Simulation summary

Formula & Symmetry & Case & Functional & Result \\
\hline
TlC$_3$H$_2$S & #2 & - & r2SCAN & elastic constant (C11) 29.2 GPa; elastic constant (C12) 11.1 GPa; elastic constant (C13) 8.3 GPa; elastic constant (C22) 21.2 GPa; elastic constant (C23) 14.6 GPa; elastic constant (C33) 56.1 GPa \\
NpNiSn & Pnma & 119Sn Mössbauer spectrum & r2SCAN & isomer shift against CaSnO3 or SnO2 (Sn) 1.69 mm/s; quadrupole splitting (Sn) 0.33 mm/s; field gradient Vzz (Sn) -3.79 ×10²¹ V/m²; field gradient's asymmetry (Sn) 0.61 \\